## CrLaAs<sub>2</sub> (11-20) [R-3m], film thickness 4.0 Å
PBEsol results
WF: 3.46 eV

## Ta<sub>2</sub>Si (100) [I4/mcm], film thickness 15.3 Å
PBEsol results
WF: 3.97 eV

## VAg<sub>2</sub>BaS<sub>4</sub> (010) [I222], film thickness 10.5 Å
PBEsol results
WF: 4.64 eV

## Al<sub>6</sub>NbTi<sub>5</sub> (001) [Immm], film thickness 11.9 Å
PBEsol results
WF: 4.06 eV

## AlIrLa (10-10) [P-62m], film thickness 18.3 Å
vdW-DF-C09 results
WF: 2.05 eV

## Zr3Au2Zn4, (001) film, about 14 Å thick ({10-11} on the underlying hexagonal axes), with Mg for the outermost Zn
r2SCAN results
WF: 3.65 eV

## BaIn3Bi, (100) film, about 7 Å thick, with Pb for the outermost In
r2SCAN results
WF: 3.31 eV

## AlCr<sub>5</sub> (110) [P4/mmm], film thickness 8.1 Å
r²SCAN+rVV10 results
remark: doubtful
WF: 4.31 eV

## Sc<sub>2</sub>O (100) [I4<sub>1</sub>/amd], film thickness 10.9 Å
HSE06 results
WF: 2.54 eV

## VTiC<sub>2</sub>, (11-20) thin film, slab thickness of about 7 Å, surface indexed in the ordered cell
PBEsol results
WF: 3.93 eV

## Ru<sub>2</sub>Ta (001) [I4<sub>1</sub>/amd], film thickness 12.0 Å
HSE06 results
remark: doubtful
WF: 5.02 eV

## Rh<sub>4</sub>MnTi<sub>5</sub> (110) [P4/mmm], film thickness 8.4 Å
PBEsol results
WF: 4.45 eV

## Ir<sub>5</sub>Ru (100) [Cmmm], film thickness 5.7 Å
LDA results
WF: 5.15 eV

## CuAg<sub>4</sub> (100) [C2/m], film thickness 9.4 Å
PBEsol results
remark: doubtful: the k-mesh, or the interpolation on it, may be too coarse
WF: 4.30 eV

## ZnPtSr (11-20) [P-6m2], film thickness 10.8 Å
r2SCAN results
WF: 3.11 eV

## IrMnCaGe<sub>2</sub> (100) [I-4m2], film thickness 8.0 Å
PBEsol results
WF: 3.89 eV

## RhCaP (100) [I4<sub>1</sub>md], film thickness 8.2 Å
PBEsol results
WF: 3.33 eV

## CoFe<sub>2</sub>Mn<sub>2</sub> (010) [Fmmm], film thickness 3.9 Å
PBEsol results
WF: 4.93 eV

## As<sub>2</sub>Te<sub>3</sub>, neutral As vacancy (VAs) in a sheet, 35-atom host supercell
WC results
WF: 4.98 eV

## In<sub>2</sub>ZnPd<sub>2</sub>, (100) thin film, around 10 Å in thickness, indices relative to the ordered structure's axes, outermost In exchanged for Tl
HISS+SOC results
WF: 4.53 eV

## AlInScN<sub>3</sub> (010) [C2/c], film thickness 14.0 Å
PBEsol results
WF: 4.75 eV

## Sn<sub>2</sub>CuAu (10-10) [P-3m1], film thickness 11.0 Å
HSEsol results
WF: 4.48 eV

## ZnPdMg<sub>3</sub> (001) [C2/m], film thickness 11.3 Å
r2SCAN results
WF: 3.71 eV

## CaZn3Al [I4mm], (100) surface, 10.4 Å film
HSE06 results
WF: 3.79 eV